{"compound": "P6/mmm HfB2(0001) on P-3m1 BaMg2Sb2(0001)", "method": "r2SCAN+rVV10", "minimum distance across the interface d_min [Å]": 2.93, "interface dipole [eV]": 1.80}
{"compound": "PdS2(001) with a WP2(021) overlayer", "method": "r2SCAN+rVV10", "remark": "this method failed a lab check: work of separation", "work per unit area to separate the interface into two free surfaces [J m-2]": 0.451}
{"compound": "Rb2HgO2(001) on top of SnTe(100)", "method": "r2SCAN+rVV10 with HSE06 band edges", "valence band offset of Rb2HgO2 with respect to SnTe [eV]": -0.386, "conduction band offset of Rb2HgO2 with respect to SnTe [eV]": 2.75}
{"compound": "R3m CsGeI3(11-20) on F-43m AlSb(110)", "method": "r2SCAN+rVV10", "work per unit area to separate the interface into two free surfaces [J m-2]": 0.513, "minimum distance across the interface d_min [Å]": 2.60, "interface dipole [eV]": -0.915}
{"compound": "P-3m1 SrMg2Bi2(10-11) on P-3m1 CaMg2Sb2(10-11)", "method": "r2SCAN+rVV10", "work per unit area to separate the interface into two free surfaces [J m-2]": 1.08, "minimum distance across the interface d_min [Å]": 2.84, "interface dipole [eV]": -0.153}
{"compound": "RbTmS2(0001) on top of GaAs(111)B", "method": "r2SCAN+rVV10 with HSE06 band edges", "remark": "4f levels left out", "valence band offset of RbTmS2 with respect to GaAs [eV]": -2.05, "conduction band offset of RbTmS2 with respect to GaAs [eV]": -0.178}
{"compound": "Pmc21 InGaN2(010) [wurtzite (10-10)] on Pnma SrGd2O4(101)", "method": "r2SCAN+rVV10 with HSE06 band edges", "remark": "4f levels left out", "valence band offset of InGaN2 with respect to SrGd2O4 [eV]": 2.04, "conduction band offset of InGaN2 with respect to SrGd2O4 [eV]": -1.46}
{"compound": "TaS2(0001) with a Sn(101) overlayer", "method": "r2SCAN+rVV10", "work per unit area to separate the interface into two free surfaces [J m-2]": 0.953, "minimum distance across the interface d_min [Å]": 2.66, "contact potential V_c [eV]": -1.78}
{"compound": "GaAs1−xSbx (x = 0.875)/Al0.25Ga0.75As0.25Sb0.75 interface grown on AlAs0.25Sb0.75(110)", "method": "HSE06 + spin-orbit coupling", "conduction band offset of Al0.25Ga0.75As0.25Sb0.75 with respect to GaAs0.125Sb0.875 [eV]": 0.0449, "valence band offset of GaAs0.125Sb0.875 with respect to Al0.25Ga0.75As0.25Sb0.75 [eV]": 0.171, "theoretical E_g(GaAs0.125Sb0.875) [eV]": 0.578, "theoretical E_g(Al0.25Ga0.75As0.25Sb0.75) [eV]": 0.794}
{"compound": "Rh(111) on BaO(001)", "method": "r2SCAN+rVV10 with HSE06 band edges", "Φ_Bn [eV]": 1.77}
{"compound": "Mg(0001)/Ba2ZrS4(001) stack", "method": "r2SCAN+rVV10 with HSE06 band edges", "remark": "this method failed a lab check: a barrier's change between two metals on one substrate", "Φ_Bn [eV]": -0.763, "Φ_Bp [eV]": 2.13}
{"compound": "InGaAs2(112) [zincblende (110)] with a Mg3P2(110) overlayer", "method": "r2SCAN+rVV10", "work per unit area to separate the interface into two free surfaces [J m-2]": 1.53, "minimum distance across the interface d_min [Å]": 2.37, "interface dipole [eV]": -0.662}